{"compound": "gas-phase formation of IrH(CO)3 and SiHCl3 from IrCl(CO)3 and SiH2Cl2 via ligand exchange", "method": "ωB97X-D3(BJ)", "entropy of reaction at 298 K and 1 bar [J/(mol K)]": 2.0, "ΔZPVE from reactants to products [kJ mol⁻¹]": -2.1}
{"compound": "amorphous In-Ga-Zn oxide (In:Ga:Zn = 1:3:2)", "system": "O atom (bonded to 1 In and 2 Ga; 3.49 Å from the defect) at an O vacancy (charge +2; the missing O was bonded to 3 Ga; nearest metals Ga at 1.9 Å, Ga at 2.1 Å, Ga at 2.4 Å, Ga at 3.3 Å and Ga at 3.3 Å)", "method": "DFT-r2SCAN", "remark": "such values missed their lab check; a learned potential made the glass; includes a lasting rearrangement of the glass", "¹⁷O C_Q [MHz]": 3.85, "η_Q": 0.78}
{"compound": "orthorhombic Sb2Se3", "space_group": "Pnma", "system": "P interstitial defect (P(i)), with the pure elements as reservoirs", "method": "r2SCAN+rVV10 with HSE06 band edges", "remark": "a lower state may be missing; not checked against measurements", "defect formation energy E^f for a mid-gap Fermi level [eV]": 1.28, "most stable charge state with the Fermi level at midgap [e]": 3}
{"compound": "monoclinic HfO2", "system": "N substitutional on O (N(O)), threefold O site, charge +4, 1 unpaired electron, N relaxed off the site, like an interstitial beside a vacancy, no free-carrier scattering, 1e20 defects/cm³, averaged over directions", "method": "PBEsol (partly with r2SCAN force constants) + T-matrix and Boltzmann transport", "remark": "the same calculation in r2SCAN missed its lab check on dopants that give free carriers; the defect's scattering is probably a little low; leaves out scattering by the defect's spin or reorientation; the host's anharmonic force constants fit less well than usual", "κ_lat at 300 K with the defect modeled as a pure force-constant perturbation [W/m·K]": 9.52}
{"compound": "nickel silicide Ni2Si", "space_group": "Pnma", "system": "random distribution of interstitial carbon, 6.2 per 100 lattice sites", "method": "DFT-PBEsol", "ρ [g/cm3]": 7.33, "ΔV/V_0 vs. the defect-free crystal with equal site count (uncertainty ≥ 0.5 percentage points) [%]": 5.0}
{"compound": "gas-phase oxidative addition IrCp(CO) + GeH4 → IrH(GeH3)Cp(CO)", "method": "PW6B95-D3(BJ)//ωB97X-D3(BJ)", "remark": "the same calculation in ωB97M-V missed its lab check on activation energies; strong spin-orbit coupling is left out", "Δ‡H at 298 K (triplet PES, referenced to separated reactants) [kJ mol⁻¹]": 6.9}
{"compound": "Re", "space_group": "P63/mmc", "system": "substrate-free layer, 4.02 nm thick, parallel to the (0001) plane, 18 atomic layers, 300 K, current along [1-100]", "method": "RPBE on rescaled r2SCAN geometries", "remark": "not checked against measurements; a lower magnetic state may have been missed", "ballistic conductance per unit width for a Fermi level shift of -0.2 eV [G₀/nm]": 63.2, "ballistic conductance per unit width for a Fermi level shift of -0.1 eV [G₀/nm]": 57.0, "ballistic conductance per unit width for a Fermi level shift of +0.1 eV [G₀/nm]": 50.3, "ballistic conductance per unit width for a Fermi level shift of +0.2 eV [G₀/nm]": 51.3}
{"compound": "wurtzite GaN", "space_group": "P63mc", "system": "Cd substitutional on Ga (Cd(Ga)), charge 0, spin 1/2, about Cs symmetry, nucleus: N with 3 Ga at 1.90 to 1.92 Å and 1 Cd at 2.14 Å, 3.56 Å from the atom with the most spin, mean of 2 alike", "method": "DFT-HSE06", "p-orbital spin population in the atom's PAW sphere [electrons]": 0.040}
{"compound": "non-crystalline In–Ga–Zn oxide with [In]:[Ga]:[Zn] = 2:1:1", "system": "O atom (bonded to 1 In, 1 Ga and 2 Zn at 1.83 to 2.26 Å), defect-free, quenched sample 8", "method": "HSE06 on r2SCAN geometries", "remark": "such values missed their lab check; a learned potential made the glass", "¹⁷O C_Q [MHz]": 3.56}
{"compound": "bare anatase TiO2(101)", "system": "Cl atom (bonded to Si; one of 5 alike) of intact adsorbed Si2Cl6, coverage 0.86 per nm²", "method": "r2SCAN ΔSCF on r2SCAN+rVV10 geometries", "remark": "not checked against measurements; at best metastable, as a reacted form is lower", "Cl 2p3/2 core-level shift (CLS) from the line of Cl bound to Si in gas-phase Si2Cl6 [eV]": -0.59, "ΔBE_initial(Cl 2p3/2) vs. Cl bonded to Si in Si2Cl6(g) [eV]": 0.42, "final-state effect on the Cl 2p3/2 core-electron binding energy shift from Cl bonded to Si in gaseous Si2Cl6 [eV]": -1.01}
{"compound": "HfZrO4", "space_group": "Pc", "system": "Al on Zr's site next to La on Zr's site, polar orthorhombic phase, Hf and Zr in alternate (001) planes, charge -2, atom: O with 1 Al at 1.85 Å, 1 Hf at 2.03 Å and 1 La at 2.30 Å, 1.8 Å from the defect", "method": "DFT-r2SCAN", "net Bader charge on O in the ground state [e]": -1.43, "change in O Bader charge relative to the perfect crystal [e]": -0.11}
{"compound": "single H trapped at an O vacancy in amorphous In–Al–O with an In:Al cation ratio of 2:1", "system": "mean over sites", "method": "DD-PBE0", "remark": "a learned potential made the glass; not checked against measurements", "lowest single-hop barrier from metal-bound H to hydroxyl, charge state +1 [eV]": 1.15}